We ran GGA-PBEsol on the band of the bend of CH bonded to two C (mixed with the rock of CH3 bonded to O; the 2nd highest in wavenumber of 8 such; 2 modes per cell) at the reacting site after the step O-H* + SiPh(OMe)3 → O-SiPh(OMe)2* + MeOH on hydroxylated (101) face of α-cristobalite SiO2 with 4.9 OH nm⁻² present as single silanols (supercell cross-section 1.6 nm²) (remark: not checked against measurements; another conformer than in r2SCAN+rVV10; the product may have lower forms; rough, from few k-points) and found that its in-plane infrared intensity I_x + I_y per cell is 45 km/mol.